Simulation summary

r2SCAN+rVV10 gives a free-standing (0001) film of 6 cation layers cut from wurtzite (P63mc) GaN (2×2 cell, with 3 × (NH2⁻ added on the positive face and H⁺ added on the negative face) per 35 Å² cell) (remark: not checked against measurements) a polar displacement ratio u$_{mid}$/u$_{bulk}$ (mid-film component along u$_{bulk}$) of 101 %, a magnitude of the lateral cation–anion polar displacement at the film's mid-thickness of 0.000 Å and a polar displacement of cations relative to anions at the film center, toward the positive surface of 0.647 Å.